P3 Ta2 in P6̄m2, No. 187, constrained to the Mo₂P₃ lattice / GGA-PBEsol (remark: without LO-TO splitting) / maximum zone-center phonon frequency (no LO-TO splitting) 646 cm-1
Heusler TiPd₂Sn / PBEsol+D3(BJ)-ATM (remark: without LO-TO splitting) / maximum zone-center phonon frequency (no LO-TO splitting) 190 cm-1
Al1 As1 Cd1 Se1 in R3m, No. 160 / GGA-PBEsol (remark: without LO-TO splitting) / maximum zone-center phonon frequency (no LO-TO splitting) 339 cm-1
ordered Sn₀.₄Si₀.₄Ge₀.₂ in R3m, No. 160, -0.8% [0001] uniaxial strain / r²SCAN (remark: without LO-TO splitting) / maximum zone-center phonon frequency (no LO-TO splitting) 412 cm-1
Ba1 Ge3 Sn1 Sr3 in Pmm2, No. 25 / r²SCAN (remark: without LO-TO splitting) / maximum zone-center phonon frequency (no LO-TO splitting) 180 cm-1
ordered Mo₀.₇₅W₀.₂₅O₃ in Cm, No. 8, 2 GPa / r²SCAN (remark: without LO-TO splitting) / maximum zone-center phonon frequency (no LO-TO splitting) 1040 cm-1
Bi1 Ca4 I1 Te2 in I4/mmm, No. 139 / GGA-PBEsol (remark: without LO-TO splitting) / maximum zone-center phonon frequency (no LO-TO splitting) 176 cm-1
As2 Ba1 Zr1 in P6₃/mmc, No. 194 / GGA-PBEsol (remark: without LO-TO splitting) / maximum zone-center phonon frequency (no LO-TO splitting) 224 cm-1